compound; theory; remark; result
Ir(CH2CHCH2)3(ads) → Ir(CH2CHCH2)2(CH2CHCH)(ads) + H(ads) on the Ir(111) surface; harmonic transition-state theory on optB88-vdW//rev-vdW-DF2; "the same calculation in rev-vdW-DF2 missed its lab check on barriers; the barrier may be too low, as DFT didn't follow the whole path; no saddle, as the path falls straight to the products"; "log10 of the forward rate constant in s⁻¹ (200 °C) 9.0; log10 of the forward rate constant in s⁻¹ (300 °C) 9.5; log10 of the forward rate constant in s⁻¹ (400 °C) 9.9; log10 of the backward rate constant in s⁻¹ (300 °C, per site at unit coverages) -12.2; log10 of the reaction probability per collision from the gas (300 °C) 0.0"
*CH2C(O)CHC(CH2)O + *O → *CH2C(O)CHC(CH)O + *OH on Ru(10-11); harmonic transition-state theory on optB88-vdW//rev-vdW-DF2; the same calculation in rev-vdW-DF2 missed its lab check on barriers; "log10 of the forward rate constant in s⁻¹ (200 °C, per site at unit coverages) -4.8; log10 of the forward rate constant in s⁻¹ (300 °C, per site at unit coverages) -1.7; log10 of the forward rate constant in s⁻¹ (400 °C, per site at unit coverages) 0.5; log10 of the backward rate constant in s⁻¹ (300 °C, per site at unit coverages) 4.7"
reaction of adsorbed Al(CH3) with adsorbed H to form adsorbed Al and adsorbed CH4 on Mo(321); harmonic transition-state theory on RPBE//rev-vdW-DF2; a lower path, on which other bonds change too, may exist; "log10 of the forward rate constant in s⁻¹ (200 °C, per site at unit coverages) -4.6; log10 of the forward rate constant in s⁻¹ (300 °C, per site at unit coverages) -1.4; log10 of the forward rate constant in s⁻¹ (400 °C, per site at unit coverages) 0.9; log10 of the backward rate constant in s⁻¹ (300 °C, per site at unit coverages) 1.3"
*CHC(O)CHC(C)O + *O → *CC(O)CHC(C)O + *OH on Rh(211); harmonic transition-state theory on rev-vdW-DF2; this method missed its lab check on barriers; "log10 of the forward rate constant in s⁻¹ (200 °C, per site at unit coverages) 0.8; log10 of the forward rate constant in s⁻¹ (300 °C, per site at unit coverages) 2.9; log10 of the forward rate constant in s⁻¹ (400 °C, per site at unit coverages) 4.4; log10 of the backward rate constant in s⁻¹ (300 °C, per site at unit coverages) -3.1"
loss of the last ligand from Al(N(CH3)3)* to form Al* and N(CH3)3* on Cu(111); harmonic transition-state theory on rev-vdW-DF2; this method missed its lab check on barriers; "log10 of the forward rate constant in s⁻¹ (200 °C) 5.4; log10 of the forward rate constant in s⁻¹ (300 °C) 6.8; log10 of the forward rate constant in s⁻¹ (400 °C) 7.8; log10 of the backward rate constant in s⁻¹ (300 °C, per site at unit coverages) 10.0"